Computed values

With HSE06 on r2SCAN geometries, we obtain for an In atom (bonded to 6 O; 2.66 Å from the defect) at interstitial H (charge +1; as a hydroxyl; nearest metals Ga at 2.5 Å, In at 2.7 Å, In at 3.0 Å, In at 3.3 Å and Zn at 3.5 Å) in amorphous multicomponent oxide with In, Ga and Zn cations in a mole ratio of 2:1:1 (remark: such values missed their lab check, which had only other elements; a learned potential made the glass) an indium-115 quadrupolar coupling C_Q of 211 MHz.
With r2SCAN meta-GGA, we obtain for an In atom (neighbours O at 2.10, 2.10, 2.21 and 2.21 Å; H at 1.85 Å; nearest metal Ga at 3.18 Å; 1.85 Å from the defect) at an O vacancy holding one H (charge +1; as H on metal; the missing O was bonded to 3 Ga; nearest metals Ga at 1.6 Å, Ga at 2.1 Å, Ga at 2.7 Å, Ga at 2.8 Å and In at 3.3 Å) in a-InGaZnO₄ obtained at a quenching rate of 3 K ps⁻¹ (remark: such values missed their lab check, which had only other elements; a learned potential made the glass; includes a lasting rearrangement of the glass) an indium-115 quadrupolar coupling C_Q of -182 MHz and an EFG tensor asymmetry of 0.81.
Calculations on an In atom (bonded to 5 O at 2.06 to 2.15 Å) in amorphous ternary oxide containing indium and gallium in a mole ratio of 1 to 1 (melt-quench model no. 1, without defects) with r2SCAN with semicore states (remark: such values missed their lab check, which had only other elements; a learned potential made the glass) yield an indium-115 quadrupolar coupling C_Q of 287 MHz.
With HSE06 on r2SCAN geometries, we obtain for an In atom (bonded to 6 O; to 5 O without the defect; 3.23 Å from the defect) at interstitial H (charge +1; as a hydroxyl; nearest metals Zn at 2.4 Å, Zn at 2.4 Å, In at 2.7 Å, In at 2.8 Å and In at 2.8 Å) in amorphous In-Ga-Zn oxide (In:Ga:Zn = 2:1:3) (remark: such values missed their lab check, which had only other elements; a learned potential made the glass) an indium-115 quadrupolar coupling C_Q of 266 MHz.
Calculations on an In atom (bonded to 6 O; 3.26 Å from the defect) at an O vacancy holding two H (charge +2; as one H on metal and a hydroxyl; the missing O was bonded to 2 In and 2 Ga; nearest metals Ga at 2.0 Å, In at 2.2 Å, Ga at 2.2 Å, In at 2.7 Å and Ga at 3.4 Å) in amorphous In-Ga oxide (In:Ga = 3:1) with r2SCAN meta-GGA (remark: such values missed their lab check, which had only other elements; a learned potential made the glass; the sign means little, as η is near 1) yield an indium-115 quadrupolar coupling C_Q of -107 MHz and an EFG tensor asymmetry of 0.92.
Calculations on an In atom (neighbours O at 2.13, 2.14, 2.17, 2.19, 2.29 and 2.37 Å; nearest metal In at 3.32 Å; 3.05 Å from the defect) at interstitial H (charge +1; as a hydroxyl; nearest metals Zn at 2.5 Å, In at 2.7 Å, Zn at 2.7 Å, In at 2.8 Å and Zn at 2.8 Å) in amorphous multicomponent oxide with In, Ga and Zn cations in a mole ratio of 3:1:1 with r2SCAN meta-GGA (remark: such values missed their lab check, which had only other elements; a learned potential made the glass) yield an indium-115 quadrupolar coupling C_Q of 164 MHz and an EFG tensor asymmetry of 0.78.
Calculations on an In atom (bonded to 6 O at 2.12 to 2.35 Å) in amorphous ternary oxide containing indium and zinc in a mole ratio of 1 to 1 (melt-quench model no. 2, without defects) with r2SCAN meta-GGA (remark: such values missed their lab check, which had only other elements; a learned potential made the glass) yield an indium-115 quadrupolar coupling C_Q of 228 MHz and an EFG tensor asymmetry of 0.33.
With LAK on r2SCAN geometries, we obtain for an In atom (bonded to 5 O at 2.09 to 2.27 Å) in amorphous multicomponent oxide with In, Ga and Zn cations in a mole ratio of 5:1:3 (melt-quench model no. 1, without defects) (remark: such values missed their lab check, which had only other elements; a learned potential made the glass; the sign means little, as η is near 1) an indium-115 quadrupolar coupling C_Q of 217 MHz.
Calculations on an In atom (bonded to 6 O; 3.43 Å from the defect) at an O vacancy (charge 0; the missing O was bonded to 2 In and 1 Zn; nearest metals In at 1.7 Å, In at 1.9 Å, Zn at 2.1 Å, In at 3.4 Å and In at 3.5 Å) in amorphous In-Ga-Zn oxide (In:Ga:Zn = 10:1:1) with LAK on r2SCAN geometries (remark: such values missed their lab check, which had only other elements; a learned potential made the glass; it may ionize in a larger cell) yield an indium-115 quadrupolar coupling C_Q of -271 MHz.
With HSE06 on r2SCAN geometries, we obtain for an In atom (bonded to 5 O; 2.89 Å from the defect) at an O vacancy holding two H (charge 0; as two H on metals; the missing O was bonded to 4 In; nearest metals In at 2.0 Å, In at 2.1 Å, In at 2.9 Å, In at 3.2 Å and In at 3.6 Å) in amorphous In2O3 (remark: such values missed their lab check, which had only other elements; a learned potential made the glass; the structure isn't a minimum in HSE06) an indium-115 quadrupolar coupling C_Q of 292 MHz.
Calculations on an In atom (with a share of the trapped electrons; neighbours O at 2.13, 2.17 and 2.25 Å; nearest metal In at 2.95 Å; 1.88 Å from the defect) at an O vacancy holding one H (charge -1; as H on metal; the missing O was bonded to 3 In and 1 Zn; nearest metals In at 1.9 Å, In at 2.2 Å, In at 2.2 Å, In at 2.4 Å and Zn at 2.9 Å) in amorphous In-Ga-Zn oxide (In:Ga:Zn = 4:2:3) with LAK on r2SCAN geometries (remark: such values missed their lab check, which had only other elements; a learned potential made the glass; it may ionize in a larger cell; metals trap two of the electrons, and in HSE06 such forms are almost never as stable as charge +1) yield an indium-115 quadrupolar coupling C_Q of -237 MHz and an EFG tensor asymmetry of 0.58.
With r2SCAN meta-GGA, we obtain for an In atom (bonded to 4 O; 3.86 Å from the defect) at an O vacancy (charge 0; the missing O was bonded to 1 In, 1 Ga and 1 Zn; nearest metals Ga at 1.5 Å, Zn at 1.7 Å, In at 2.4 Å, Zn at 3.2 Å and In at 3.7 Å) in amorphous In-Ga-Zn oxide (In:Ga:Zn = 5:1:6) (remark: such values missed their lab check, which had only other elements; a learned potential made the glass) an indium-115 quadrupolar coupling C_Q of 291 MHz and an EFG tensor asymmetry of 0.73.
With LAK on r2SCAN geometries, we obtain for an In atom (neighbours O at 2.13, 2.17, 2.21, 2.22, 2.23 and 2.25 Å; nearest metal Zn at 3.07 Å; 2.38 Å from the defect) at interstitial H (charge +1; as a hydroxyl; nearest metals In at 2.4 Å, In at 2.6 Å, In at 2.7 Å, Zn at 2.7 Å and In at 3.1 Å) in amorphous multicomponent oxide with In, Ga and Zn cations in a mole ratio of 4:1:1 (remark: such values missed their lab check, which had only other elements; a learned potential made the glass) an indium-115 quadrupolar coupling C_Q of 190 MHz and an EFG tensor asymmetry of 0.66.
With r2SCAN with semicore states, we obtain for an In atom (bonded to 6 O at 2.08 to 2.43 Å) in amorphous multicomponent oxide with In, Ga and Zn cations in a mole ratio of 3:1:2 (melt-quench model no. 7, without defects) (remark: such values missed their lab check, which had only other elements; a learned potential made the glass) an indium-115 quadrupolar coupling C_Q of 278 MHz.
With LAK on r2SCAN geometries, we obtain for an In atom (bonded to 5 O; 2.59 Å from the defect) at interstitial H (charge +1; as a hydroxyl; nearest metals Zn at 2.1 Å, Zn at 2.4 Å, In at 2.6 Å, In at 2.7 Å and Zn at 2.7 Å) in amorphous In-Zn oxide (In:Zn = 1:3) (remark: such values missed their lab check, which had only other elements; a learned potential made the glass; includes a lasting rearrangement of the glass) an indium-115 quadrupolar coupling C_Q of -179 MHz.
Calculations on an In atom (bonded to 5 O; to 6 O without the defect; 2.37 Å from the defect) at an O vacancy holding one H (charge +1; as H on metal; the missing O was bonded to 3 In and 1 Ga; nearest metals Ga at 1.9 Å, In at 2.2 Å, In at 2.4 Å, In at 2.5 Å and Ga at 3.4 Å) in amorphous multicomponent oxide with In, Ga and Zn cations in a mole ratio of 2:1:2 with LAK on r2SCAN geometries (remark: such values missed their lab check, which had only other elements; a learned potential made the glass; the sign means little, as η is near 1) yield an indium-115 quadrupolar coupling C_Q of 122 MHz.